Computed values

Task: estimate the r2SCAN+rVV10 with HSE06 band edges result for R-3m KNdS2(0001) on R-3m CaCN2(01-12) (remark: 4f levels left out).
Answer: valence band lineup (film measured from the substrate) 2.04 eV and conduction band lineup (film measured from the substrate) 0.258 eV

Q: What does r2SCAN+rVV10 give for R-3m KHoS2(0001)/Pm-3m BaSnO3(100), lattice match 3?
A: The work of separation per unit area is 0.710 J m⁻², the minimum interfacial distance is 2.70 Å and the interface dipole is -2.41 eV.